DFT results

compound; symmetry; method; result
rhombohedral AgAu₂RhSc₄; R3̄m; r2SCAN; "3d orbital population per Sc atom (occupied states) 1.8; E_F-referenced center of mass of the occupied Sc 3d partial DOS -2.34 eV; 4d orbital population per Rh atom (occupied states) 8.5; E_F-referenced center of mass of the occupied Rh 4d partial DOS -2.64 eV; 4d orbital population per Ag atom (occupied states) 9.8; E_F-referenced center of mass of the occupied Ag 4d partial DOS -5.37 eV"
Ni8PtP2; Cm; r2SCAN; "3d orbital population per Ni atom (occupied states) 8.9; E_F-referenced center of mass of the occupied Ni 3d partial DOS -2.04 eV; 5d orbital population per Pt atom (occupied states) 9.1; E_F-referenced center of mass of the occupied Pt 5d partial DOS -3.62 eV; 3p orbital population per P atom (occupied states) 3.7; E_F-referenced center of mass of the occupied P 3p partial DOS -5.90 eV"
orthorhombic LaP₂Rh₅; Immm; r2SCAN; "3p orbital population per P atom (occupied states) 3.3; E_F-referenced center of mass of the occupied P 3p partial DOS -5.33 eV"
trigonal N₂PU₂; P3̄m1; r2SCAN; "2p orbital population per N atom (occupied states) 3.6; E_F-referenced center of mass of the occupied N 2p partial DOS -3.74 eV"
tetragonal Al₂Cu₂Pt₂ScTi; P4̄m2; r2SCAN; "3d orbital population per Sc atom (occupied states) 2.0; E_F-referenced center of mass of the occupied Sc 3d partial DOS -2.74 eV; 3d orbital population per Ti atom (occupied states) 2.9; E_F-referenced center of mass of the occupied Ti 3d partial DOS -2.42 eV; 5d orbital population per Pt atom (occupied states) 9.0; E_F-referenced center of mass of the occupied Pt 5d partial DOS -4.24 eV"
tetragonal Co₂In₅Zn; P4₂/m; r2SCAN; "3d orbital population per Co atom (occupied states) 8.0; E_F-referenced center of mass of the occupied Co 3d partial DOS -1.75 eV; 3d orbital population per Zn atom (occupied states) 10; E_F-referenced center of mass of the occupied Zn 3d partial DOS -7.65 eV; 5s orbital population per In atom (occupied states) 1.2; E_F-referenced center of mass of the occupied In 5s partial DOS -5.72 eV"
monoclinic F₇MoNa₃; Cm; r2SCAN+U; "4d orbital population per Mo atom (occupied states) 3.4; occupied Mo 4d band center relative to the valence band maximum -3.62 eV; 2p orbital population per F atom (occupied states) 5.7; occupied F 2p band center relative to the valence band maximum -3.79 eV"
tetragonal GeS; P4₂/mnm; r2SCAN; "4s orbital population per Ge atom (occupied states) 1.9; occupied Ge 4s band center relative to the valence band maximum -7.51 eV; 4p orbital population per Ge atom (occupied states) 1.8; 3p orbital population per S atom (occupied states) 4.5; occupied S 3p band center relative to the valence band maximum -4.31 eV"
monoclinic BiCuGe₂O₆; C2/c; r2SCAN; "4s orbital population per Ge atom (occupied states) 0.5; occupied Ge 4s band center relative to the valence band maximum -9.32 eV; 4p orbital population per Ge atom (occupied states) 1.0; occupied Ge 4p band center relative to the valence band maximum -6.19 eV; 2p orbital population per O atom (occupied states) 5.0; occupied O 2p band center relative to the valence band maximum -4.60 eV"
monoclinic HgK₂SeTe; P2₁/m; r2SCAN+rVV10; "5p orbital population per Te atom (occupied states) 5.0; occupied Te 5p band center relative to the valence band maximum -1.65 eV; 4p orbital population per Se atom (occupied states) 5.2; occupied Se 4p band center relative to the valence band maximum -1.07 eV"
Cs3RbK2H6; C2/m; r2SCAN+rVV10; "5p orbital population per Cs atom (occupied states) 6.0; occupied Cs 5p band center relative to the valence band maximum -8.42 eV; 4p orbital population per Rb atom (occupied states) 6.0; occupied Rb 4p band center relative to the valence band maximum -10.57 eV; 3p orbital population per K atom (occupied states) 6.0; occupied K 3p band center relative to the valence band maximum -13.27 eV"
monoclinic Br₄Cl₂Rb₂W; C2/m; r2SCAN+U+rVV10; "4p orbital population per Rb atom (occupied states) 6.0; occupied Rb 4p band center relative to the valence band maximum -9.84 eV; 5d orbital population per W atom (occupied states) 4.3; 4p orbital population per Br atom (occupied states) 5.5; occupied Br 4p band center relative to the valence band maximum -2.02 eV; 3p orbital population per Cl atom (occupied states) 5.5"